## (1̄11)-oriented monoclinic ZrO₂ after surface hydroxylation (4.5 × 10¹⁴ OH/cm² in bridging sites), C atom (bonded to 2 F and C) of intact adsorbed hexafluorobutadiene, θ = 0.75 nm⁻²
PBEsol ΔSCF on r²SCAN+rVV10 geometries results
remark: its lab check passed, but had no case like this
C 1s core-level binding energy (CLBE, from the surface's pre-adsorption vacuum level, aligned to one measured peak): 294.05 eV

## amorphous In-Ga-Zn oxide (In:Ga:Zn = 10:1:1), O atom (of a hydroxyl; neighbours In at 2.01 Å (which has 5 O), In at 2.16 Å (6 O), In at 2.49 Å (5 O); H at 1.043 Å; 1.04 Å from the defect) at interstitial H (charge +1; as a hydroxyl; nearest metals In at 2.5 Å, In at 2.6 Å, In at 2.6 Å, In at 2.7 Å and In at 3.2 Å), 1 eV broadening, energy scale calibrated to ZnO's measured peak
r²SCAN with half a core hole results
remark: such values missed their lab check; a learned potential made the glass
O K-edge XANES onset energy at σ = 0.25 Mb: 532.43 eV
O K-edge absorption centroid position in the 528–548 eV window: 540.44 eV
X-ray absorption peak energy E_p (O K edge, 1st of 2 peaks): 533.9 eV
E_peak (O K-edge XAS, 2nd of 2 peaks): 542.3 eV

## isolated Ta adatom at the B-type step (triangular microfacet) on Al(111)
PBEsol results
remark: the same calculation in r2SCAN+rVV10 missed its lab check on barriers; the adatom is metastable, as it's lower once it enters or rearranges the surface; it may sink or react before it hops
upper-terrace diffusion barrier (hopping): 0.196 eV

## wurtzite BeO [P6₃mc, hexagonal], argon at an interstitial site, in the lowest-lying minimum on its diffusion path
PBEsol results
remark: a rival form or path lies close; not checked against measurements
relaxation volume in charge state 0: 22.3 Å3

## amorphous indium zinc oxide with an atomic In:Zn ratio of 1:1, Zn atom (bonded to 5 O at 1.90 to 2.43 Å), defect-free quenched configuration #5
LAK on r²SCAN geometries results
remark: such values missed their lab check; a learned potential made the glass
C_Q(⁶⁷Zn): 23.1 MHz

## amorphous In-Ga-Zn oxide (In:Ga:Zn = 1:3:6), O atom (bonded to 1 In, 1 Ga and 1 Zn at 1.81 to 2.13 Å), defect-free, quenched sample 5
r²SCAN with semicore states results
remark: such values missed their lab check; a learned potential made the glass; the sign means little, as η is near 1
¹⁷O C_Q: -3.83 MHz

## hydroxylated m-HfO₂(1̄11) (2.3 terminal OH nm⁻², 2.3 bridging OH nm⁻²), reaction O-SiH(NMe2)2* + H2O → O-SiH(NMe2)(OH)* + HNMe2 (co-reactant's ligand exchange; following O-H* + SiH(NMe2)3 → O-SiH(NMe2)2* + HNMe2; the grafted Si is bonded to one O of the surface), in-plane supercell area of 1.31 nm²
rev-vdW-DF2//r²SCAN+rVV10 results
remark: not checked against measurements; the by-product is still bonded
E(adsorbed products before desorption) − E(separated reactants): -0.74 eV

## substitutional Zr on the Ni site in amorphous Ni₅₀Ta₅₀, averaged over sites
r²SCAN results
remark: a learned potential made the glass
atoms-in-molecules (AIM) charge on Zr: 1.15 e
V_Bader(Zr): 13.6 Å3
magnetic moment of Zr: 0 μB
nearest-neighbor distance of Zr: 2.46 Å

## a-HfSiO₄, reaction Si-O + NH3 → Si-NH2 + H-O of one molecule with one Si-O bond, single representative site, bond length 1.59 Å, bond angle 157° at the leaving O, nearest neighbors 4 O for the attacked Si and 1 Si and 1 Hf for the leaving O
r²SCAN on r²SCAN+rVV10 geometries results
remark: not checked against measurements; a learned potential made the glass; other bonds change too; the search is unsure in glasses with a metal
pre-reactive complex energy relative to the separated reactants (free molecule and empty glass): -1.47 eV

## θ-Al₂O₃, aluminum vacancy defect next to aluminum-site hafnium, charge -1, spin 1/2, on the Al site with 4 O at a mean 1.77 Å and the Al site with 6 O at a mean 1.93 Å, about Cs symmetry, nucleus: O with 4 Al at 1.80 to 2.07 Å, 2.62 Å from the atom with the most spin, mean of 2 alike
HSE06 results
p-projected spin magnetization within the atom's PAW sphere: 0.027 electrons

## a-La₂Si₂O₇, reaction La-O + CH3OH → La-OCH3 + H-O of one molecule with one La-O bond, lowest value found among bonds of this type
r²SCAN+rVV10 results
remark: this method missed its lab check on reaction energies; a learned potential made the glass; the search is unsure in glasses with a metal; the attacked bond doesn't fully break
energy of the product minus that of the free molecule plus the empty glass: -1.16 eV

## amorphous indium zinc oxide with an atomic In:Zn ratio of 1:5, O atom (bonded to 4 Zn; 3.64 Å from the defect) at an O vacancy holding two H (charge 0; as two H on metals; the missing O was bonded to 4 Zn; nearest metals Zn at 1.9 Å, Zn at 1.9 Å, Zn at 2.3 Å, Zn at 2.4 Å and Zn at 3.1 Å)
HSE06 on r²SCAN geometries results
remark: such values missed their lab check; a learned potential made the glass
¹⁷O C_Q: -2.78 MHz

## one Ne atom on free-standing monolayer 1H-WS2 with a vacancy of one W and three of its S neighbours (cut from the upper face), in its physisorption well on the upper side
HSE06-D3(BJ) on r²SCAN+rVV10 geometries results
remark: the defect has reconstructed, with an atom moved to another site
computed Γ-point band gap (77-atom sheet supercell): 1.39 eV

## reaction PtF6* → PtF5* + F* on Si-terminated PtSi(011) (axes b < a < c) precovered with 5.1 F per nm², in-plane cell area 1.58 nm²
harmonic transition-state theory on rev-vdW-DF2 results
remark: this method missed its lab check on clean surfaces' barriers; the barrier may be too high, as the path starts above the reactants' lowest state; the surface itself rearranges; the layer rearranges into a higher form than its reference, and a lower one may exist; a lower path, on which other bonds change too, may exist; any barrier to entering the layer is left out; may be too fast, as any rise to the separated fragments isn't counted; further bonds break past the saddle
log10 of the unblocked reaction probability per gas-surface encounter at 300 °C (no blocking by the layer): 0.0

## IrO₂ [P4₂/mnm, tetragonal], Os solute, rich limits from the elemental reference phases or the onset of spontaneous vacancy formation, neglecting secondary compound phases
optB86b-vdW on r²SCAN geometries results
remark: the same calculation in r2SCAN missed its lab check
equilibrium activation energy Q for diffusion via Ir vacancies in the Ir-rich limit, measured from its lowest-energy site: 7.59 eV
equilibrium E_a for Ir-vacancy-assisted diffusion from the ground-state site, O-rich: 4.75 eV

## tetragonal (P42/nmc) Hf0.5Zr0.5O2 with Al on 9.38% of the cation sites and V on 9.38% of the cation sites, stress-free, one quasi-random Hf13Zr13Al3V3O64 cell
r²SCAN+rVV10 results
remark: the tetragonal cell is distorted, and is tetragonal only on average
average AIM (Bader) charge of Al: 2.59 e
average AIM (Bader) charge of Hf: 2.73 e
average AIM (Bader) charge of Zr: 2.69 e
average AIM (Bader) charge of V: 2.36 e
average AIM (Bader) charge of O: -1.33 e

## gaseous SbS2, name: antimony disulfide
binary-encounter-Bethe (BEB) theory on G0W0 levels//ωB97X-D3(BJ) results
remark: not checked against measurements
total electron impact ionisation cross-section at 70 eV: 12.7 Å²
total electron impact ionisation cross-section at 100 eV: 11.6 Å²
total electron impact ionisation cross-section at 200 eV: 8.38 Å²
total electron impact ionisation cross-section at 500 eV: 4.57 Å²
total electron impact ionisation cross-section at 1000 eV: 2.68 Å²

## HfZrO₄ [P1̄, triclinic], zirconium-site tungsten, alloy with an ordered atomic arrangement
r²SCAN results
remark: the spin is unsure
number of unpaired electrons (q = -4): 0.0

## the reaction MoI4* → MoI3* + I* on Mo(110) precovered with 14.3 Zn per nm², 1.12 nm² cell
harmonic transition-state theory on r²SCAN+rVV10//rev-vdW-DF2 results
remark: the same calculation in rev-vdW-DF2 missed its lab check on clean surfaces' barriers; may be too fast, as any rise to the separated fragments isn't counted
log10(k_f/s⁻¹) at 200 °C: 9.2
log10(k_f/s⁻¹) at 300 °C: 9.8
log10(k_f/s⁻¹) at 400 °C: 10.2
log₁₀ of the surface reaction probability per collision from the gas phase at 300 °C: 0.0

## Nb [Im-3m], Si on Nb's site at the 1/2⟨111⟩ 71° mixed dislocation, Burgers vector 1/2⟨111⟩, line along ⟨111⟩, glide plane (110), one defect per 8.5 Å of line
RPBE on PBEsol geometries results
remark: the same calculation in r2SCAN missed its lab check in other metals
defect–dislocation interaction energy, with attraction counted as positive: 0.79 eV

## ferroelectric t-BaTiO₃(001) (P4mm) between (001)-oriented platinum plates with no voltage across them, 17 cation planes thick, ending in TiO2, fcc Pt strained to fit the film, abrupt single-domain model, with Hf in place of all the outermost cations at its top interface, polarized toward the top interface, reached by spontaneous reversal from the opposite polarity
PBEsol on r²SCAN+rVV10 geometries results
remark: the same calculation in HSE06 missed its lab check; a band edge may be pinned at the Fermi level
electron Schottky barrier height with polarization pointing away from the interface: 0.27 eV
electron barrier height for polarization directed toward the interface: 0.37 eV
hole barrier height for polarization directed away from the interface: 1.56 eV
hole SBH at the interface on the head side of the polarization vector: 1.45 eV

## clean (101̄0) surface of wurtzite ZnO, C atom (bonded to 3 H and C) of intact adsorbed EtSH, θ = 0.75 nm⁻²
HSE06 ΔSCF on r²SCAN+rVV10 geometries results
remark: its lab check passed, but had no case like this; at best metastable, as a reacted form is lower
C 1s core-level binding energy (CLBE, from the surface's pre-adsorption vacuum level, aligned to one measured peak): 290.79 eV

## amorphous In-Ga-Zn oxide (In:Ga:Zn = 1:1:2), O atom (bonded to 1 In, 2 Ga and 1 Zn; to 2 Ga and 1 Zn without the defect; 2.40 Å from the defect) at interstitial H (charge -1; as H on metal; nearest metals Ga at 1.7 Å, Zn at 1.8 Å, Zn at 2.3 Å, Ga at 2.4 Å and Ga at 3.5 Å)
HSE06 on r²SCAN geometries results
remark: such values missed their lab check; a learned potential made the glass; usually not the lowest form at this charge
¹⁷O C_Q: 2.03 MHz

## MgO [Fm3̄m, cubic], magnesium-site titanium next to magnesium-site gallium, charge 0, spin 1/2, about C2v symmetry, nucleus: Mg with 6 O at 2.01 to 2.12 Å, 5.0 Å from the atom with the most spin, mean of 2 alike
r²SCAN on HSE06 geometries results
remark: this charge is never the stable one
e²qQ/h for ²⁵Mg: -5.18 MHz
site spin magnetisation (Voronoi-cell integration): -0.001 electrons

## amorphous phase of In-Ga-Zn-O with 2:1:3 cation stoichiometry, Zn atom (bonded to 4 O; 2.78 Å from the defect) at an O vacancy holding one H (charge +1; as H on metal; the missing O was bonded to 3 In and 1 Zn; nearest metals In at 2.0 Å, Zn at 2.3 Å, In at 2.4 Å, In at 2.5 Å and Zn at 2.8 Å)
r²SCAN results
remark: not checked against measurements; a learned potential made the glass; without the cell's charged background, about 0.2 eV higher per unit of positive charge; with the core hole its sign may differ
initial-state ΔBE(Zn 1s) vs. the Zn mean in the defect-free film: -0.15 eV
initial-state zinc 1s core-electron binding energy minus that of the same atom without the defect: 0.04 eV

## O-vacancy defect near the interface between HfSiO₄ and Si(001), 0.9 Å into the amorphous HfSiO4 from interface 1, the upper (001) face of Si against HfSiO4, total charge +1, reaction: among the atoms of Si-H-Si, a step that breaks Si-H and forms Si-Si, O-Hf and O-H
HSE06 results
remark: one path at one site in one model; a more direct path may be much lower; not checked against measurements
energy barrier from the initial state to the transition state: 1.42 eV
barrier height for the reverse reaction: 1.61 eV

## MoP [P6̄m2, hexagonal], vacancy-mediated migration of silicon, substitutional on the P site, paired with a P vacancy, chemical potentials limited by the elemental phases or spontaneous vacancy formation, competing compounds neglected
r²SCAN results
remark: this method missed its lab check; diffusion in real samples may be far faster
Mo-rich activation energy for diffusion via equilibrium vacancies: 3.77 eV
P-rich activation energy for diffusion via equilibrium vacancies: 5.19 eV

## ScAl7N8 [Cm], Ag on Al's site, an ordered alloy, on the 2a site with 4 N neighbours at a mean 1.91 Å, with the pure elements as reservoirs
HSE06 results
remark: not checked against measurements
charge-state -1 formation energy (E_F at the VB maximum): 9.64 eV
charge-state -2 formation energy (E_F at the VB maximum): 11.89 eV

## saddle point for the gas-phase Ta(CH₃O)₃F₂ + CH₃OH → Ta(CH₃O)₄F + HF protonolysis reaction, singlet pathway
ωB97X-D3(BJ) results
breaking Ta–F bond length: 2.87 Å
Mayer bond index of the breaking Ta···F bond: 0.15
breaking H–O bond length: 1.55 Å
Mayer bond index of the breaking H···O bond: 0.15
length of the developing tantalum–oxygen bond: 2.00 Å
Mayer bond order of the forming Ta-O bond: 0.81

## the aqueous equilibrium [Co(C3H4N2)2(H2O)4]²⁺ + C3H4N2 ⇌ [Co(C3H4N2)3(H2O)3]²⁺ + H2O, ligand, in any protonation state: imidazole
ωB97M-V/SMD//B3LYP-D4 with no outer waters results
remark: this method missed its lab check; the method's mean absolute error on like measurements is 9.3 log units
log K for binding at 25 °C: 1.6
standard Gibbs free energy change for the reaction at 25 °C: -9.1 kJ/mol

## single interstitial V atom in a-WSi₂, geometry-optimized from the largest cavities, site average
r²SCAN results
remark: not checked against measurements; a learned potential made the glass
heat of solution relative to bulk V: -0.70 eV

## α-quartz SiO₂ [P3₂21, trigonal], fluorine at an interstitial site next to silicon-site aluminum, μ_tot(q = +1) = 1 μB, μ_tot(q = 0) = 0 μB
HSE06 results
remark: the same atoms are lower as another defect
total mass-weighted distortion ΔQ (+1/0): 2.44 amu^½ Å
maximum atomic displacement between charge states +1 and 0: 0.25 Å